DFT results

wolframite-type GaTaO4 (P2/c), (010) surface, 5.6 Å film by DFT-r2SCAN (remark: doubtful: the cells may differ in a second way, such as a distortion that only some of them made, so their differences needn't come from the stated change) -> E_surf 0.79 J m⁻²
Sr2CuO2ClBr (I4mm), (100) surface plane, 5.9 Å thin film by DFT-r2SCAN -> E_surf 1.02 J m⁻²
ordered Ti5Al0.5Ga0.5 (C2/m) by WC (remark: doubtful: it includes the strain energy of another functional's geometry) -> enthalpy of mixing ΔH_mix from the Cmmm end members Ti5Al and Ti5Ga 0.860 meV/atom
LiNbO3-type ZnTiO3 (R3c), Cu substituting for Zn, 1 in 8 by DFT-r2SCAN -> net magnetic moment of the simulation cell (spin only) 1 Bohr magnetons, largest local magnetic moment (spin contribution) 0.681 Bohr magnetons